DFT results

Hf<sub>3</sub>TaC<sub>2</sub>N<sub>2</sub> in Cmmm, #65
functional: PBEsol
energy of formation: -1.3 eV per atom

NaLiSeO<sub>4</sub> in F-43m, #216
functional: MACE-MPA-0+D3(BJ) (machine-learned potential)
energy of formation: -1.4 eV per atom